Calculated properties

Within r²SCAN+U, double perovskite Nd2NiMnO6 is found to have a hole effective mass along the b axis of 1.0 m0, a mh* along a of 1.0 m0 and an effective hole mass along the ab-plane normal of 1.7 m0.
RbPb3Br7 [C2/m] was studied in r²SCAN+rVV10, where its hole effective mass along the b axis equals 0.70 m0, its effective mass of holes in a direction inclined at 18° to [101] equals 1.7 m0 and its effective mass of holes in a direction inclined at 3° to [10−1] equals 2.6 m0.
Within r²SCAN+U, Fe3V(PO4)4 [Pm] is found to have a mh* along a of 7.8 m0 and a hole effective mass along the b axis of 18 m0.
C4H3O2N2I [P2_1] was studied in r²SCAN+rVV10, where its hole effective mass along the b axis equals 2.9 m0 and its hole effective mass at 2° from the a axis equals 33 m0.
C16H11ClN2OS2 [P-1] was studied in r²SCAN+rVV10, where its effective mass of holes at 17° to the ac-plane normal equals 9.1 m0 and its hole effective mass at 3° from the a axis equals 24 m0.
Within r²SCAN+U, Ni2FeSbO6 [R3] is found to have an effective hole mass parallel to the ab plane of 4.8 m0 and a mh* (∥ c) of 48 m0.
Within r²SCAN+U, CuCdCr4O8 [I-4m2] is found to have an effective hole mass parallel to the ab plane of 5.7 m0 and a mh* (∥ c) of 23 m0.
Na9Co2O7 [Pca2_1] was studied in r²SCAN+U, where its mh* along a equals 19 m0.